Computed values

DFT (r2SCAN) gives Y₃Pd₄Ge₄ (yttrium palladium germanide) [Immm, no. 71] an Y 4d orbital occupancy per atom of 2.1, a centre of gravity of the occupied Y 4d states with respect to the Fermi energy of -2.62 eV, a Pd 4d orbital occupancy per atom of 9.2, a centre of gravity of the occupied Pd 4d states with respect to the Fermi energy of -3.53 eV, a Ge 4s orbital occupancy per atom of 1.4 and a centre of gravity of the occupied Ge 4s states with respect to the Fermi energy of -9.00 eV.

r2SCAN+U gives La₃Cr₂CmV₂O₁₂ [Pmm2, no. 25] a number of electrons in occupied 6d states per curium atom of 1.1, an ε_6d − E_VBM (Cm, occupied states) of -4.92 eV, a number of electrons in occupied 5f states per curium atom of 7.1, an ε_5f − E_VBM (Cm, occupied states) of -3.06 eV, a V 3d orbital occupancy per atom of 3.1 and a V 3d-band center vs. VBM (occupied states) of -2.67 eV.

r2SCAN+rVV10 gives C₇H₄EuO₅P [Pna2₁, no. 33] a Eu 5d orbital occupancy per atom of 1.1, a Eu 5d-band center vs. VBM (occupied states) of -3.97 eV, a Eu 4f orbital occupancy per atom of 6.2, a Eu 4f-band center vs. VBM (occupied states) of -1.35 eV, a H 1s orbital occupancy per atom of 0.7 and a H 1s-band center vs. VBM (occupied states) of -5.35 eV.

r2SCAN+U+rVV10 gives KCoBr₂F [P2₁/m, no. 11] a F 2p orbital occupancy per atom of 5.8 and a F 2p-band center vs. VBM (occupied states) of -2.89 eV.

DFT (r2SCAN) predicts that intermetallic FrRb₄Au₅ [P4/mmm, no. 123] has a Rb 4p orbital occupancy per atom of 6.0, a Rb 4p-band center vs. VBM (occupied states) of -11.51 eV, an Au 5d orbital occupancy per atom of 9.9 and an Au 5d-band center vs. VBM (occupied states) of -2.66 eV.

DFT (r2SCAN) gives Y₃Ir₂Ge₄ (yttrium iridium germanide) [C2/m, no. 12] a Ge 4p orbital occupancy per atom of 2.9 and a centre of gravity of the occupied Ge 4p states with respect to the Fermi energy of -3.35 eV.

r2SCAN+rVV10 gives Rb₂TcI₄Br₂ [I4/mmm, no. 139] a Br 4p orbital occupancy per atom of 5.4 and a Br 4p-band center vs. VBM (occupied states) of -2.28 eV.

r2SCAN+rVV10 gives IrAsTe₄ [P2/m, no. 10] an Ir 5d orbital occupancy per atom of 8.0, a centre of gravity of the occupied Ir 5d states with respect to the Fermi energy of -3.18 eV, an As 4s orbital occupancy per atom of 1.8, a centre of gravity of the occupied As 4s states with respect to the Fermi energy of -11.18 eV, an As 4p orbital occupancy per atom of 3.2 and a centre of gravity of the occupied As 4p states with respect to the Fermi energy of -4.34 eV.